1. Fe4Zn in Fmmm: DFT (r2SCAN) (remark: the magnetic order is undecided) net magnetic moment μ 2.11 Bohr magnetons per atom